DFT results

| formula | space group | case | functional | frequency at 50% cumulative lattice thermal conductivity [1/cm] | frequency at 90% cumulative lattice thermal conductivity [1/cm] |
|---|---|---|---|---|---|
| HfLiRbS3 | Cmcm | evaluated at temperature T = 600 K | r²SCAN | 44 | 175 |